Computed values

Task: estimate the HSE06 result for the Cs₄BeP₂ (112̄0) surface (R3̄m, no. 166) (t_film = 12.0 Å).
Answer: surface energy σ 0.2 J/m2

Q: What does HSE06 give for Sn replacing Pb (SnPb) (next to 6 S) in Pb₄S₃Se (R3̄m, no. 166) (on 1 of 16 sublattice sites)?
A: The calculated largest energy gap near the Fermi level is 0.560 eV and the calculated highest occupied to lowest unoccupied eigenvalue gap is 0.560 eV.

Q: What does optB86b-vdW give for a freestanding sheet of VSn₂S₆ (R3̄, no. 148) (2L)?
A: The work function φ is 6.2 eV.

Q: What does r²SCAN give for the ScZr₄N₅ (110) surface (I4/m, no. 87) (t_film = 15.2 Å)?
A: The work function φ is 2.2 eV.